First-principles data

MgNiSc2 (P4/mmm) was studied in PBEsol (remark: doubtful: the cell and its end members may not have kept one structure), where its enthalpy of mixing ΔH_mix from the Pm-3m end members MgSc and NiSc equals 134.4 meV/atom.